First-principles data

compound	case	theory	magnetic moment [μB/atom]
LaNiC2	(010) film, about 9 Å thick (on the ordered crystal's own axes), with Si for the outermost C	PBE	0.1